Formula  Symmetry  Functional  Result
LiBi2SbO6  C2/c  DD-r²SCANH with spin-orbit coupling  Eg^dir − Eg (DD-r2SCANH) 0.00 eV
TmOBr  P4/nmm, #129  PBE  volume 22.7 Å³/atom